PdCo<sub>3</sub> (Cmmm, orthorhombic); DFT-PBEsol; volume: 12 Å³/atom
HfSnSi<sub>2</sub>O<sub>8</sub> (I-4m2, tetragonal), -0.5% axial strain in the [001] direction; DFT-PBEsol; volume: 11 Å³/atom
ordered Ta<sub>0.2</sub>Nb<sub>0.8</sub>N (P-6m2, hexagonal), biaxially strained by +1.2% in the (11-20) plane; DFT-r2SCAN; volume: 11 Å³/atom
BiSbO<sub>4</sub> (P2<sub>1</sub>/c, monoclinic), biaxially strained by -4.5% in the (001) plane; DFT-PBEsol; calculated smallest direct gap: 1.575 eV
CuMnV<sub>2</sub>Te<sub>7</sub> (C2, monoclinic); vdW-DF-C09; net moment: 0.4 μB/atom
ordered InSb<sub>0.5</sub>As<sub>0.5</sub> (I2<sub>1</sub>2<sub>1</sub>2<sub>1</sub>, orthorhombic); DFT-PBE; energy of formation: -0.2 eV/atom
Y2OTe2 (P-6m2), -2% uniaxial strain along [0001]; DFT-HSE06; calculated band gap: 1.3 eV
ZrNb<sub>3</sub>C<sub>2</sub>N<sub>2</sub> (P-3m1, trigonal), ordered P-3m1 structure with 25% unlike-atom pairs; LAK; calculated band gap: 0.0 eV
ordered BeZnSe0.5S0.5Te (P3m1); DFT-PBEsol; calculated band gap: 1.0 eV
Ru<sub>5</sub>Pt (Pmmn, orthorhombic), biaxially strained by +0.75% in the (001) plane; DFT-r2SCAN; density of states within about 0.4 eV of the Fermi level: 0.939 states/eV per atom; energy relative to the unstrained cell: 2.922 meV/atom; mean in-plane stress, positive in tension: 4.720 GPa
LaPt<sub>3</sub>Ga<sub>2</sub> (P6/mmm, hexagonal), biaxially strained by +3% in the (0001) plane; MACE-MPA-0 (machine-learned potential); volume: 19 Å³/atom
In<sub>2</sub>GaAs<sub>3</sub> (I-4m2, tetragonal); PET-OMat-S+D3(BJ) (machine-learned potential); elastic constant C44: 36.95 GPa; Poisson's ratio (Hill average): 0.292; Vickers hardness (empirical estimate): 4.147 GPa; longitudinal speed of sound in a polycrystal: 4.143 km/s; transverse speed of sound in a polycrystal: 2.246 km/s; elastic Debye temperature: 249.8 K
In3GaN2As2 (P-4m2), +1% biaxial strain in the (100) plane; MACE-MPA-0 (machine-learned potential); energy relative to the unstrained cell: 1.167 meV/atom; mean in-plane stress, positive in tension: 0.903 GPa
Sc<sub>2</sub>AlN<sub>3</sub> (C2/m, monoclinic); PET-OMat-S (machine-learned potential); volume: 11 Å³/atom
Sn3C2Ge (P3m1), at 4 GPa; r2SCAN+rVV10; lattice constant a: 3.515 Å; lattice constant c: 21.08 Å; density: 6.665 g/cm³; mean distance to the nearest neighbour: 2.298 Å; shortest distance from C to its first shell of neighbours: 2.156 Å; longest distance from C to its first shell of neighbours: 2.169 Å
Ta<sub>2</sub>CN (P3m1, trigonal), biaxially strained by -1% in the (0001) plane; MACE-MPA-0 (machine-learned potential); energy relative to the unstrained cell: 1.844 meV/atom; mean in-plane stress, positive in tension: -2.327 GPa